Calculated properties

With transition-state theory on r²SCAN+rVV10 (no better than guessing on published processes), we obtain for the initial uptake of tricarbonyl(trimethylenemethane)ruthenium after the inhibitor trimethoxy(propyl)silane (100 Pa; a full layer wherever it stays) on bare Ru(0001) versus amorphous Ta2O5 with 4.7 OH per nm² (precursor at 10 Pa) (remark: this method missed its lab check on sticking probabilities; first steps on ideal surfaces, not a film's selectivity; one patch of a glass that a learned potential made; the slab has a lower form; this approach missed its lab check on selectivity; uptake on Ru(0001) may be too high; uptake on Ta2O5 may be too high) a base-10 logarithm of the uptake rate on Ru(0001) relative to Ta2O5 at 150 °C of 7.8 and a base-10 logarithm of the uptake rate on Ru(0001) relative to Ta2O5 at 250 °C of 6.9.